Computed values

At the rev-vdW-DF2//r²SCAN+rVV10 level, the reaction O-H* + TiI4 → O-TiI3* + HI (first ligand exchange) on SiO<sub>2</sub>(101) (α-cristobalite, 4.9 single silanols/nm²) (1.63 nm² surface cell) (remark: r2SCAN+rVV10 missed its lab check on barriers) shows an energy barrier relative to the adsorbed reactants of 0.64 eV, a transition-state energy relative to the separated reactants of 0.01 eV, a reverse barrier from the adsorbed products of 0.70 eV and an overall kinetic barrier (largest E<sub>later</sub> − E<sub>earlier</sub> over all pairs of states, counting desorption) of 0.64 eV.

According to rev-vdW-DF2//r²SCAN+rVV10, the reaction SiH3CH3(g) → SiH2CH3* + H* (dissociative adsorption; SiH2CH3 goes to the Ge atom and H to the B atom) at the two atoms of one dimer (bare Ge and bare B) on clean Ge(001)-(2×1) (surface cell area 2.56 nm²) (remark: r2SCAN+rVV10 missed its lab check on barriers; a barrierless path may exist; a higher saddle may lie on the way; a lower path may exist; the saddle covers only a later part of the step; the saddle may be that of another motion) has an E<sub>a</sub> (relative to the path's starting point) of 0.09 eV, a transition-state energy relative to the separated reactants of -0.45 eV and a ΔE‡_rev of 1.06 eV.

According to HSE06-D3(BJ)//r²SCAN+rVV10 with a ωB97M-V cluster correction, the reaction Si-H* + SiCl4 → Si-SiCl3* + HCl (ligand exchange on a hydrogen-ended surface) on (111)-oriented silicon with H termination (1 H per surface Si) (1.15 nm² surface cell) (remark: not checked against measurements) has an energy barrier relative to the adsorbed reactants of 2.95 eV, a transition-state energy relative to the separated reactants of 2.58 eV, a reverse barrier from the adsorbed products of 2.36 eV and an overall kinetic barrier (largest E<sub>later</sub> − E<sub>earlier</sub> over all pairs of states, counting desorption) of 2.95 eV.

According to HSE06-D3(BJ)//r²SCAN+rVV10 with a CCSD(T) cluster correction, the reaction Cl* + H* → HCl(g) (recombinative desorption) at neighbouring atoms of two dimers in one row (Si-Cl and Si-H) on Si(001)-2×1 with H background coverage around the reaction site and one Ge surface atom at the nearest like site not bonded to that site (surface cell area 2.36 nm²) (remark: r2SCAN+rVV10 missed its lab check on barriers; a lower path may exist; the saddle may be that of another motion) has an activation barrier of 3.23 eV, a reverse barrier from the adsorbed products of 0.04 eV and an overall kinetic barrier for reaction and desorption (largest cumulative climb between any state and a later one) of 3.23 eV.

At the RPBE//r²SCAN+rVV10 level, the reaction O-H* + O-Hf(NMe2)3* → (O)2Hf(NMe2)2* + HNMe2 (later ligand exchange; following O-H* + Hf(NMe2)4 → O-Hf(NMe2)3* + HNMe2; the grafted Hf is bonded to two O of the surface) on hydroxylated HfO<sub>2</sub> (monoclinic) (-111), 2.3 terminal + 2.3 bridging OH/nm^2 (surface cell area 1.31 nm²) (remark: r2SCAN+rVV10 missed its lab check on barriers) shows an activation barrier of 1.11 eV, a reverse barrier from the adsorbed products of 0.83 eV and an overall kinetic barrier for reaction and desorption (largest cumulative climb between any state and a later one) of 1.11 eV.

According to RPBE//r²SCAN+rVV10, the etch step (*Ge)SiHF2 + H2O(g) → *GeH + SiHF2(OH)(g) (H2O breaking the last Si-Ge back bond) on (111)-oriented germanium in which every top surface atom carries one H atom (1.25 nm² supercell) (remark: r2SCAN+rVV10 missed its lab check on barriers) has an activation barrier relative to the adsorbed reactants of 1.01 eV, a transition-state energy relative to the separated reactants of 1.18 eV, a reverse barrier from the adsorbed products of 1.98 eV and an overall barrier height (greatest energy of any state above any preceding one, desorption steps included) of 1.18 eV.

At the rev-vdW-DF2//r²SCAN+rVV10 level, the reaction [C4H7O]* + Mo(cht)(CO)3 → [C4H7O]Mo(cht)(CO)2* + CO (Mo(cht)(CO)3 = tricarbonyl(cycloheptatriene)molybdenum) at a full inhibitor layer of butanal (bound by butanal → C4H7O* + ½ H2; 5.6 per nm²) on clean TiN(100) surface (1.78 nm² surface unit cell) (remark: not checked against measurements; a spectator ligand has slipped on or left its metal; its electronic state is in doubt) shows an activation energy from the adsorbed state of 3.33 eV.

According to r²SCAN+rVV10, the etch step (*N)3Si(NH2) + HF(g) + HF(g) → (*N)2SiF(NH2) + *NH + HF(g) (HF breaking the Si-N back bond, with a second HF as the proton's relay) on amorphous Si3N4 with 4.3 NH2 and 4.3 NH per nm² (Si site with initial Si–N bond lengths of 1.73, 1.73, 1.79 and 1.79 Å, cell area 1.16 nm²) (remark: this method missed its lab check on barriers; a higher saddle may lie on the way; its edge-sharing tetrahedra may be unusually reactive; one patch of a glass that a learned potential made; one site of one small amorphous model; the saddle may be that of another motion; the surface is metastable, as it has a lower form) has an activation barrier relative to the adsorbed state of 0.74 eV, a transition-state energy relative to the separated reactants of -1.03 eV, a reverse barrier from the adsorbed products of 1.82 eV and an overall barrier height with desorption, max(E<sub>j</sub> − E<sub>i</sub>) for state j after state i of 0.83 eV.